Simulation summary

Within r²SCAN, wurtzite CdTe is found to have a G_VRH of 13.67 GPa, a VRH Young's modulus of 36.83 GPa, a c11 of 59.27 GPa, a c12 of 33.13 GPa and a c13 of 26.70 GPa. Experiment gives CdTe (F-43m) a shear modulus of 14.2 GPa. Experiment gives CdTe (phase not stated) a Young's modulus of 35.9 GPa (polycrystal, 77 K, hot-pressed Irtran). Mn2FeCo (P4mm, no. 99) was studied in PBEsol, where its N(E) within ~0.2 eV of EF equals 1.002 states/eV per atom, its avg. Fermi velocity vF equals 1.848 10⁵ m/s, its spin polarization around the Fermi energy equals 54.88 % and its highest spin magnetic moment among all atomic sites equals 2.567 Bohr magnetons. BiCl3 (C2/m, no. 12) was studied in LDA, where its calculated minimum vertical band gap equals 2.973 eV. Within HSE06, chalcostibite CuSbS2 is found to have a calculated band-gap energy of 1.7 eV. When it is measured, the optical gap is 1.5 eV (surface oxidised to antimony oxide, optical measurements).